Simulation summary

| crystal | system | functional | remark | result |
|---|---|---|---|---|
| zinc-blende-type AlN alloyed with B at a cation fraction of 25% | zero external stress, random alloy modelled by one Al36B12N48 SQS | PBEsol | not checked against measurements | a 4.192 Å |
| wurtzite AlN containing 8.33 at.% erbium relative to total cations | zero external stress, random alloy modelled by one Al44Er4N48 SQS | r2SCAN | not checked against measurements | a 3.167 Å; c-axis lattice constant 5.026 Å |
| layered hexagonal (held flat) Zn0.67Mg0.33O with uncompensated vacancies on 2.08% of the O sites | zero external stress, random alloy modelled by one Zn32Mg16O47 SQS | r2SCAN | not checked against measurements | a 3.438 Å; c-axis lattice constant 4.350 Å |
| wurtzite GaN with Mg on 25% of the cation sites and Si on 25% of the cation sites | stress-free, one quasi-random Ga24Mg12Si12N48 cell | LDA | not checked against measurements | a 3.139 Å; c-axis lattice constant 5.058 Å |